Computed values

GGA-PBEsol gives Al2AsSb (P3m1) (-1% biaxial strain in the (0001) plane) a cell volume per atom of 25.6 Å³/atom.
LDA predicts that Mo3Ag (P2/m) has a cell volume per atom of 15.3 Å³/atom.
PET-OMat-S (machine-learned potential) predicts that Ga4NPAs2 (Amm2, #38) has a cell volume per atom of 19.7 Å³/atom.
AM05 predicts that ordered Mg0.5Zn0.5O (Pmc21, #26) (+1% uniaxial deformation along [100]) has a cell volume per atom of 12.0 Å³/atom.
PET-OMat-S (machine-learned potential) predicts that Ag2Cd (Immm, #71) (under biaxial strain of -1.2% in the (001) plane) has a cell volume per atom of 18.7 Å³/atom.
PET-OMat-S (machine-learned potential) gives Cs4BiNbBr12 (R-3m, #166) a cell volume per atom of 41.9 Å³/atom.
PET-MAD-S 1.6 (machine-learned potential) gives TaNbO5 (P2/m, #10) (under biaxial strain of -0.75% in the (001) plane) a cell volume per atom of 13.7 Å³/atom.
r²SCAN gives CdSnZnO3 (Pmm2) a cell volume per atom of 17.4 Å³/atom.
rigid-ion Morse (force field) predicts that MgZnSn2O6 (Cm, #8) has a cell volume per atom of 12.0 Å³/atom.
r²SCAN gives Ru11Rh (Amm2, #38) (under biaxial strain of -2.4% in the (010) plane) a cell volume per atom of 13.1 Å³/atom.
PBE+D3(BJ) predicts that TiMoSSe3 (P3m1, #156) (under biaxial strain of -1% in the (0001) plane) has a cell volume per atom of 19.4 Å³/atom.
MACE-MPA-0 (machine-learned potential) gives MnWP2 (P-6m2) (at 3 GPa) a cell volume per atom of 13.0 Å³/atom.